DFT results

RhMnCaP₂ [I4̄m2, #119], uniaxially strained by -1% along [100] by DFT (r2SCAN) -> lattice constant c 9.911 Å, density 5.613 g/cm³, mean distance to the nearest neighbour 2.434 Å, shortest distance from Mn to its first shell of neighbours 2.270 Å, longest distance from Mn to its first shell of neighbours 2.287 Å, mean transverse strain 0.346 %
SrH₂GeO₂BrCl [Cm, #8] by DFT-PBEsol -> calculated band gap 2.64 eV
MgSn₃O₄ [Amm2, #38], shear strain of +3% between the [010] and [100] directions by rVV10 -> lowest optical phonon at the zone centre (negative if imaginary) 73.74 cm⁻¹
BiNbTa₄ [Amm2, #38] by SevenNet-l3i5 (machine-learned potential) (remark: doubtful: it relaxed to a cell whose proportions differ from the given one's by over 8%) -> formation energy 0.22 eV/atom
SnSi3Ge6 [Cm] by DFT-PBEsol -> calculated band gap 0.18 eV
ZnPb5Se6 [C2/m], on the lattice of CdPb5Se6 by DFT-PBEsol (remark: doubtful) -> mean electronic relative permittivity 19.55, long-wavelength refractive index (mean over directions) 4.421
Ge3Sn2Se4Te [R3m] by DFT (r2SCAN) -> density 5.668 g/cm³, mean distance to the nearest neighbour 2.755 Å, lattice constant a 4.089 Å, lattice constant c 54.56 Å, mean distance from the Ge site to its 6 nearest neighbours 2.952 Å
InPt₂Mg [I4/mmm, #139] by DFT-PBEsol -> volume 16.3 Å³/atom